- alpha-aluminum(III) oxide (space group No. 167), C_Al-Y_Al associate, q = +1, point group C1: PBEsol at r2SCAN's lattice average C–O bond length over 3 bonds to the defect C 1.299 angstrom
- thermal ALD of IrAl on Al/Ir-terminated IrAl(110) from Ir(Me-amd)(CO)2, then Al(CH3)2Cl, then H2, doses: 10 Pa for 2 s then 100 Pa for 10 s then 100 Pa for 10 s, with 5 s purges, Me-amd: N,N'-dimethylacetamidinate: a mean-field microkinetic model on RPBE//rev-vdW-DF2 (worse than guessing on published processes) (remark: this model missed its lab check; growth from the precursor alone may be false; the precursor already loosens a ligand as it lands; the model has no sink for the precursor's carbon, so any that stays limits growth; unlimited, CVD-like growth from an endless supply of gas, off the film's composition, with solid C favoured) net growth per cycle (GPC) of Al at 200 °C 0.11 atoms/nm², net growth per cycle (GPC) of Ir at 200 °C 3.9 atoms/nm²